DFT results

HSE predicts that the V_Zr (q = 0) defect (site 1 of 2) in Zr2TiGeO8 (#1) (36-atom simulation cell) has a calculated largest energy gap near the Fermi level of 2.338 eV, a calculated highest occupied to lowest unoccupied eigenvalue gap of 2.338 eV, a net μ_spin per cell of 4 μ_B and a highest spin magnetic moment among all atomic sites of 1.212 μ_B.
BLYP gives a (110) thin film of NbRhAl2 (around 8 Å in thickness, indices relative to the ordered structure's axes) a workfunction of 3.74 eV.
GGA-PBEsol predicts that CdS (#136) has a C44 of 13.12 GPa.
r²SCAN gives the (110) surface of Ti3Te4 (C2/m) (3.6 Å film) an average DOS within approximately ±0.2 eV of the Fermi level of 1.546 states/eV per atom.
HSE predicts that Al2B4SbPAs4 (Cm) has a reciprocal of the direction-averaged inverse hole effective mass of 0.252 m_0, a G_VRH of 81.61 GPa, a Hill Young's modulus E_H of 195.9 GPa, a highest zone-center phonon frequency of the computed cell of 670.6 1/cm, a mixing enthalpy with respect to Imm2 AlB2PAs2 and Imm2 AlB2SbAs2 of 16.86 meV per atom and a Voigt-Reuss-Hill Poisson ratio ν_VRH of 0.200.
r2SCAN+SOC predicts that the (001) surface of CaIrIn4 (Pmma) (14.9 Å film) has a calculated band gap E_g of 0.00 eV.
HISS predicts that a (100)-oriented surface of ordered Mg0.2Cd0.8Se (#82) (slab thickness = 19.1 Å) has a calculated direct band gap of 1.753 eV.
optPBE-vdW predicts that a (110)-oriented surface of Ti2MoFe (#123) (slab thickness = 8.5 Å) has a workfunction of 4.50 eV.
r2SCAN+rVV10 predicts that a (010)-oriented surface of Mg5VRh6 (#65) (slab thickness = 12.9 Å) (remark: doubtful: it includes the strain energy of another functional's geometry) has a surface energy γ of 1.76 J/m^2.
GGA-PBEsol predicts that the C_N defect (site 2 of 4) in In2GaAl3N6 (#146) (1/24 substitution) has a net μ_spin per cell of 1 μ_B and a highest spin magnetic moment among all atomic sites of 0.273 μ_B.
r²SCAN gives the (010) surface of InGaAl2N4 (C2/m) (7.5 Å film) a workfunction of 4.59 eV.
SevenNet-l3i5 (machine-learned potential) predicts that Zn substituting for In in PdNiIn4 (Fmmm) (1 in 16) has a substitution energy of 0.06 eV.
r²SCAN gives a (100)-oriented surface of SrScHfPt2 (#119) (slab thickness = 9.1 Å) an average nearest-neighbour interatomic distance of 2.744 angstrom, a vertical distance between the film's topmost and bottommost nuclei of 6.915 angstrom and a minimum atomic pair distance r_min of 2.537 angstrom.
optB86b-vdW gives Fr2AsP2 (#69) a calculated largest energy gap near the Fermi level of 0.629 eV and a calculated highest occupied to lowest unoccupied eigenvalue gap of 0.629 eV.
r²SCAN predicts that the Pb_Bi defect in MnBiSe2I (#12) (1/6 substitution) (remark: not the ground state) has a lattice parameter a of 13.54 angstrom, a b-axis length of 4.118 angstrom, a cell parameter along the c axis of 10.10 angstrom, an average of the 5 shortest interatomic distances from the doping site of 3.069 angstrom and a change in cell volume per atom of -0.747 %.
GGA-PBEsol predicts that the V_In (q = 0) defect in ScCoCuIn (#216) (32-atom simulation cell) has an average DOS within approximately ±0.4 eV of the Fermi level of 0.764 states/eV per atom, a spin polarisation near the Fermi level of -11.60 %, a net μ_spin per cell of 3.494 μ_B and a highest spin magnetic moment among all atomic sites of 0.533 μ_B.
HSE predicts that a neutral Te vacancy (next to 1 Cd, 2 Hg and 1 Zn) in CdHg3Zn4Te8 (Pmm2) (32-atom cell, from the pure elements) (remark: doubtful: it includes the strain energy of another functional's geometry) has a defect formation energy of 2.30 eV.
PET-OMat-S (machine-learned potential) predicts that the Ag_Pd defect in TiPt9Pd2 (#123) (1/4 substitution) has a substitution energy of 0.18 eV.
MS-B86bl gives a (001)-oriented surface of AmP (#225) (slab thickness = 8.4 Å) a net spin moment of 3.00 μB/atom.
GGA-PBEsol gives AgGeSiP3 (Cm) a formation energy per atom of -0.07 eV/atom.
DFT-LDA gives RhGaO4 (#109) (remark: doubtful: it includes the strain energy of another functional's geometry) a formation energy per atom of -1.42 eV/atom.
mBEEF gives Bi substituting for Ge in TaGe2 (P3212) (1 in 18) an average DOS within approximately ±0.4 eV of the Fermi level of 0.328 states/eV per atom.
HSE predicts that a (111)-oriented surface of Rb2ReCl6 (#225) (slab thickness = 17.2 Å) (remark: not the ground state) has an EA of 3.55 eV.
GGA-PBEsol predicts that the Li_i (q = 0) defect in double perovskite NaLa2IrO6 (40-atom cell, chemical potentials of the pure elements) has a defect formation energy of -1.33 eV.
GGA-PBEsol gives the Ge_Al defect (site 2 of 5) in ordered In0.375Al0.625P0.125As0.875 (#8) (1/15 substitution) a calculated highest occupied to lowest unoccupied eigenvalue gap of 0.000 eV.
GGA-PBEsol gives a neutral Zn interstitial in La2Zn4InGa3 (P-4m2) (30-atom cell) an average DOS within approximately ±0.4 eV of the Fermi level of 0.276 states/eV per atom.
r²SCAN gives the (10-11) surface of Ir2Ni3 (R-3m) (9.1 Å film) an average DOS within approximately ±0.2 eV of the Fermi level of 1.088 states/eV per atom, a spin polarisation near the Fermi level of -38.80 % and a highest spin magnetic moment among all atomic sites of 0.976 μ_B.
GGA-PBEsol gives the (101) surface of Y5Au4Al (P4/mmm) (7.0 Å film) a surface energy γ of 1.41 J/m^2.
HISS predicts that the As_S defect (8-fold site) in NpS2 (#129) (1/16 substitution) has a net μ_spin per cell of 31 μ_B and a highest spin magnetic moment among all atomic sites of 3.586 μ_B.
HSE predicts that Nb substituting for Ti in TiPtNiZn (I-4m2) (1 in 8) has an average DOS within approximately ±0.4 eV of the Fermi level of 0.459 states/eV per atom.
mBEEF gives IrRh3Cu3 (P63/m) an average DOS within approximately ±0.4 eV of the Fermi level of 0.974 states/eV per atom.
PBEsol+U predicts that ordered Hf0.75Ti0.25ZrO (#156) has an average DOS within approximately ±0.4 eV of the Fermi level of 0.342 states/eV per atom.